Computed values

r2SCAN with independent particles and HSE06's gap, where absorption reaches 1 per μm gives K4TiSiAs4 (I222) (gap: HSE06, wavelength: 589, thickness: 500) (remark: 0.41 eV above the gap) a photon energy at which absorption reaches 1 per μm of 1.86 eV.
r2SCAN with independent particles and HSE06's gap, where absorption reaches 1 per μm gives triclinic Ti16Ge8O47Te (P1) (gap: HSE06, wavelength: 589, thickness: 500) a photon energy at which absorption reaches 1 per μm of 3.38 eV.